PBEsol run on RhCo7 in P-6m2 finished: E_f = 0.03 eV per atom
r2SCAN+rVV10 run on SnTa2Te6 in C2/m, monoclinic finished: E_f = -0.33 eV per atom
HSE06 run on CdAl7Ir2Ca2 in P2/m, monoclinic finished: E_f = -0.58 eV per atom
PBEsol run on Al2MgSe4 in Ima2, orthorhombic, ordered Ima2 structure finished: E_f = -0.91 eV per atom
r²SCAN run on Pd3C in P6322 finished: E_f = 0.15 eV per atom
r²SCAN run on HgSn2Pb3S6 in C2/m, monoclinic finished: E_f = -0.49 eV per atom
PBEsol run on AgAlS2 in Pna21 finished: E_f = -0.77 eV per atom
BLYP run on Sn3Fe2La9 in P-3m1, trigonal (remark: doubtful: it includes the strain energy of another functional's geometry) finished: E_f = -0.34 eV per atom
MACE-MPA-0 (machine-learned potential) run on Al5PtNiCo2Ru in Amm2, orthorhombic finished: E_f = -0.70 eV per atom
HSE06 run on Ca4PSe2Cl in I4/mmm, tetragonal finished: E_f = -2.00 eV per atom
SCAN+rVV10 run on CuAg2Co3 in C2/m, monoclinic (remark: doubtful: it includes the strain energy of another functional's geometry) finished: E_f = 0.25 eV per atom
PBEsol run on W2ZrNbC4 in P2/m, monoclinic finished: E_f = -0.37 eV per atom
r²SCAN run on Bi2Sr2O2Se3 in C2/m, monoclinic finished: E_f = -1.70 eV per atom
SevenNet-l3i5 (machine-learned potential) run on Ru2MoCrN4 in P-6m2 finished: E_f = 0.02 eV per atom
PBEsol run on Cd3BeTe4 in R3m finished: E_f = -0.30 eV per atom
HSE06 run on Ta3AgAu2Zn6 in Cmmm finished: E_f = -0.09 eV per atom